CoFe4NiPd2 [I4/mmm], -1.2% biaxial strain parallel to (001) | EAM (force field) | energy relative to the unstrained cell 1.439 meV/atom | mean in-plane stress, positive in tension -1.601 GPa
NbS3-I [P-1], +0.8% biaxial strain in the (001) plane | r2SCAN+D3(BJ) | energy relative to the unstrained cell 1.152 meV/atom | mean in-plane stress, positive in tension 1.365 GPa
La2OsRhSi4 [Amm2], uniaxial [100] strain of +2% | PET-OMAD-S (machine-learned potential) | energy relative to the unstrained cell 3.598 meV/atom | uniaxial stress, positive in tension 3.093 GPa
Fe3Si [Fm-3m], -2.4% uniaxial strain along [001] | PET-OMat-S (machine-learned potential) | energy relative to the unstrained cell 3.353 meV/atom | uniaxial stress, positive in tension -4.122 GPa
Pb2ZnO2Cl2 [C2/m], -1.5% biaxial strain in the (001) plane | rev-vdW-DF2 | energy relative to the unstrained cell 3.134 meV/atom | mean in-plane stress, positive in tension -1.577 GPa
Rh2O3(II)-type Fe2O3 [Pbcn], under biaxial strain of -2.25% in the (100) plane, other dimensions fixed | PBEsol (remark: doubtful) | energy relative to the unstrained cell 20.46 meV/atom | mean in-plane stress, positive in tension -18.31 GPa
AsGa3In3P5 [P3m1], uniaxial [1-100] strain of -1% | r2SCAN | energy relative to the unstrained cell 0.808 meV/atom | uniaxial stress, positive in tension -1.079 GPa
Al6CuIr3 [P3m1], +2% biaxial strain parallel to (0001) | MACE-MPA-0 (machine-learned potential) | energy relative to the unstrained cell 11.77 meV/atom | mean in-plane stress, positive in tension 5.863 GPa
Pt2Se5Te3Zr2 [Pm], [010] axis strained by +1.6%, remaining dimensions unchanged | BEEF-vdW | energy relative to the unstrained cell 2.027 meV/atom | uniaxial stress, positive in tension 1.459 GPa
Al8AsN4P3 [Cm], uniaxial [010] strain of +0.75% | r2SCAN | energy relative to the unstrained cell 0.512 meV/atom | uniaxial stress, positive in tension 1.521 GPa
Ti4Co2AgIn4 [P2/m], -1.2% biaxial strain in the (001) plane | SevenNet-l3i5 (machine-learned potential) | energy relative to the unstrained cell 2.153 meV/atom | mean in-plane stress, positive in tension -1.607 GPa
Sc2MnNi3 [Cmmm], +1.6% uniaxial strain along [001], other dimensions held | MACE-MPA-0 (machine-learned potential) | energy relative to the unstrained cell 2.101 meV/atom | uniaxial stress, positive in tension 2.860 GPa
C6SiSn [Amm2], uniaxial [010] strain of +2% | rev-vdW-DF2 | energy relative to the unstrained cell 0.331 meV/atom | uniaxial stress, positive in tension 0.392 GPa
GaIn2S [Cmcm], -3% biaxial strain parallel to (010) | HSE06 (remark: doubtful) | energy relative to the unstrained cell 13.52 meV/atom
MnNi4Pt3 [P4/mmm], +1% biaxial strain parallel to (001) | PBEsol (remark: not the ground state) | energy relative to the unstrained cell 1.479 meV/atom | mean in-plane stress, positive in tension 1.899 GPa
O4TiZr [C2/m], uniaxial [001] strain of +3% | PET-OMat-S (machine-learned potential) | energy relative to the unstrained cell 5.671 meV/atom | uniaxial stress, positive in tension 4.365 GPa